DFT results

At the r2SCAN-L level, CaFeNP (#129) shows a density of states within about 0.4 eV of the Fermi level of 0.384 states/eV per atom.
At the HISS level, Au substituting for Ir in VIr3 (Pm-3m) (1 in 24) shows a density of states within about 0.4 eV of the Fermi level of 0.377 states/eV per atom.
According to HISS, B7CSc4 (#65) (close pair) has a density of states within about 0.4 eV of the Fermi level of 0.196 states/eV per atom.
At the HSE06 level, intermetallic Pd6Au5Ag (#10) shows a density of states within about 0.4 eV of the Fermi level of 0.417 states/eV per atom.
At the HSE06 level, As3La8PSe4 (#5) shows a density of states within about 0.4 eV of the Fermi level of 0.330 states/eV per atom.
At the optB86b-vdW level, Lu at the Sc position (Lu_Sc) in calcium scandium palladium arsenide Ca2ScPd3As4 (#115) (1 in 4) shows a density of states within about 0.4 eV of the Fermi level of 0.383 states/eV per atom.
According to PBEsol, Sn at the Ga position (Sn_Ga) (next to 2 Al and 3 Ga) in intermetallic LaGa6Al (#123) (1 in 24) has a density of states within about 0.4 eV of the Fermi level of 0.353 states/eV per atom.
At the HSE06 level, the zirconium molybdenum germanide ZrMoGe (#62) shows a density of states within about 0.4 eV of the Fermi level of 0.351 states/eV per atom.
At the HSE03 level, a neutral As-on-Ni antisite in CaNi2SiAs (I4mm) (25-atom cell) shows a density of states within about 0.4 eV of the Fermi level of 0.362 states/eV per atom.
According to PBEsol, Cu at the Fe position (Cu_Fe) in full-Heusler Fe2MnSi (1 in 16) has a density of states within about 0.4 eV of the Fermi level of 0.824 states/eV per atom, a spin polarisation near the Fermi level of 71.70 %, a net spin moment of the cell of 23.08 μB and a largest spin moment on one atom of 2.469 μB.
At the r2SCAN level, Mn at the Nb position (Mn_Nb) (site 1 of 3) in intermetallic Nb5Mo (#123) (1 in 20) shows a density of states within about 0.4 eV of the Fermi level of 1.070 states/eV per atom.
At the HSE06 level, Ca substituting for Nb in NbRu2Al (Fm-3m) (1 in 8) shows a density of states within about 0.4 eV of the Fermi level of 0.391 states/eV per atom.